DFT results

With r2SCAN, we obtain for Co4Ni2Pd3 (C2/m) a plasma energy ħω_p of 5.17 eV, an rms band velocity at the Fermi level of 4.22 ×10⁵ m/s, an interconnect figure of merit ρλ of 10.9 ×10⁻¹⁶ Ω m², a lowest free-carrier plasma energy of 4.72 eV, a maximum plasma frequency of 5.69 eV and a resistivity × MFP along the best axis of 9.16 ×10⁻¹⁶ Ω m².
With r2SCAN, we obtain for CaPt2Zn2 (I4/mmm) a plasma energy ħω_p of 4.66 eV, an rms band velocity at the Fermi level of 7.22 ×10⁵ m/s, an interconnect figure of merit ρλ of 17.6 ×10⁻¹⁶ Ω m², a lowest free-carrier plasma energy of 2.58 eV, a maximum plasma frequency of 5.41 eV and a resistivity × MFP along the best axis of 13.5 ×10⁻¹⁶ Ω m².
With r2SCAN, we obtain for Cu3Te4 (C2/m) a plasma energy ħω_p of 5.84 eV, an rms band velocity at the Fermi level of 7.42 ×10⁵ m/s, an interconnect figure of merit ρλ of 11.3 ×10⁻¹⁶ Ω m², a lowest free-carrier plasma energy of 5.12 eV, a maximum plasma frequency of 6.72 eV and a resistivity × MFP along the best axis of 9.03 ×10⁻¹⁶ Ω m².
Calculations on Sc4NiAl (F-43m) with r2SCAN yield a plasma energy ħω_p of 1.02 eV, an rms band velocity at the Fermi level of 0.99 ×10⁵ m/s, an interconnect figure of merit ρλ of 54.4 ×10⁻¹⁶ Ω m² and a spin polarization P of the electric current of 0.0 %.
Calculations on Sc2CoIr3Si4 (P-4m2) with r2SCAN yield a plasma energy ħω_p of 3.81 eV, an rms band velocity at the Fermi level of 3.83 ×10⁵ m/s, an interconnect figure of merit ρλ of 14.5 ×10⁻¹⁶ Ω m², a lowest free-carrier plasma energy of 2.53 eV, a maximum plasma frequency of 4.31 eV and a resistivity × MFP along the best axis of 11.5 ×10⁻¹⁶ Ω m².
Calculations on Mn3Co4Ga (I4/mmm) with r2SCAN yield a plasma energy ħω_p of 2.87 eV, an rms band velocity at the Fermi level of 2.50 ×10⁵ m/s, an interconnect figure of merit ρλ of 16.9 ×10⁻¹⁶ Ω m², a lowest free-carrier plasma energy of 2.57 eV, a maximum plasma frequency of 3.00 eV and a resistivity × MFP along the best axis of 15.1 ×10⁻¹⁶ Ω m².
With r2SCAN, we obtain for ZrFe3 (R-3m) a plasma energy ħω_p of 3.08 eV, an rms band velocity at the Fermi level of 3.60 ×10⁵ m/s, an interconnect figure of merit ρλ of 19.5 ×10⁻¹⁶ Ω m², a lowest free-carrier plasma energy of 2.81 eV, a maximum plasma frequency of 3.21 eV and a resistivity × MFP along the best axis of 17.8 ×10⁻¹⁶ Ω m².
Calculations on Cr3CoAs4 (P2/m) with r2SCAN yield a plasma energy ħω_p of 3.41 eV, an rms band velocity at the Fermi level of 4.21 ×10⁵ m/s, an interconnect figure of merit ρλ of 19.9 ×10⁻¹⁶ Ω m², a lowest free-carrier plasma energy of 3.18 eV, a maximum plasma frequency of 3.61 eV and a resistivity × MFP along the best axis of 17.1 ×10⁻¹⁶ Ω m².